DFT results

* (1 0 0) Pb2SnSSe2 surface (space group Imm2), 4.2 Å thin film: SCAN CBM depth below vacuum 3.30 eV
* (1 0 0) intermetallic HfIr2In surface (space group I4/mmm), 6.4 Å thin film: PET-MAD-S 1.6 (machine-learned potential) surface energy per unit area 2.07 J/m2
* Ti2IrSi2 (titanium iridium silicide) (space group P4/mbm), (1 0 0) slab, 12.2 Å thin film: DFT-HSE06 (remark: doubtful: it includes the strain energy of another functional's geometry) surface energy per unit area 2.45 J/m2
* LaMn3Ge2 (space group P63/mmc): WC density of states within about 0.4 eV of the Fermi energy 1.018 states/eV per atom, spin polarisation in the vicinity of the Fermi level -31.13 %, maximum local spin moment 2.782 μB
* Ca2CdO3 (calcium cadmium oxide) (space group Immm), (0 0 1) slab, 15.0 Å thin film: r2SCAN+D3(BJ) CBM depth below vacuum 1.57 eV
* 1T-NbSe2 (space group P-3m1), Sr substituting for Nb, 1 in 9: r2SCAN+rVV10 ΔE_sub 0.38 eV
* (1 0 0) intermetallic Rh2ZnIn2 surface (space group P4/mbm), 13.0 Å thin film: DFT-HSE06 computed band-gap energy 0.00 eV
* Ir2CoZn (space group R3m), (11-20) surface, 8.1 Å film: DFT-PBEsol magnetic moment per atom 0.54 μB per atom
* In3AlN4 (indium aluminum nitride) (space group P3m1), point defect Sn_Al (site 2 of 2), 25% Sn doping: DFT (LDA) (remark: doubtful) total magnetic moment per cell 0.000 μB, maximum local spin moment 0.000 μB
* lithium orthoantimonate (Li3SbO4) (space group P2/c), (1 1 0) slab, 7.6 Å thin film: EV93 CBM depth below vacuum 2.27 eV
* Ta2NbCN2 (space group P3m1), point defect O_N (next to 6 Ta), 1 of 8 replaced: PBEsol+DMFT highest long-lived on-site d-electron moment in the paramagnetic (PM) phase 0.079 μB, largest instantaneous d-shell magnetic moment 1.623 μB
* Hf4CuP (hafnium copper phosphide) (space group P4/mcc): DFT-HSE06 (remark: doubtful: it includes the strain energy of another functional's geometry) enthalpy of formation -0.54 eV per atom